DFT results

Compound, System, Method, Remark, Si-C distance at the transition state (a bond that the reaction breaks) [Å], Lower bound on the transition state's imaginary frequency [cm-1], Zero-point correction to the activation barrier [eV]
clean Mo(110), "reaction C7H15F3NSi* → CH2* + C6H13F3NSi* at a full inhibitor layer of (dimethylamino)dimethyl(3,3,3-trifluoropropyl)silane (bound by SiMe2(C2H4CF3)(NMe2) → SiC7H15NF3* + ½ H2; 2.0 per nm²), 1.54 nm² cell", r²SCAN+rVV10, the reference surface relaxed to a lower form, 2.09, 146, -0.04